Computed values

silver chromium telluride AgCrTe₂ (space group R-3m, #166), (11-20) surface, 5.9 Å slab
functional: HSE06
magnetic moment: 0.75 μB per atom